DFT results

We ran r2SCAN+rVV10 on the reaction O-H* + O-AlMe(OiPr)* → (O)2Al(OiPr)* + CH4 (later ligand exchange; following O-H* + AlMe2(OiPr) → O-AlMe(OiPr)* + CH4; the grafted Al is bonded to one O and one OH of the surface) on α-cristobalite SiO2(101) with 4.9 single silanols per nm² (1.63 nm² cell) and found that its saddle-point distance R(H···C) of the bond formed in the reaction is 1.52 Å, its saddle-point distance R(Al···O) of the bond formed in the reaction is 1.85 Å, its saddle-point distance R(O···H) of the bond broken in the reaction is 1.17 Å, its saddle-point distance R(Al···C) of the bond broken in the reaction is 2.05 Å and its lower bound on the magnitude of the TS imaginary frequency is 1156 cm-1.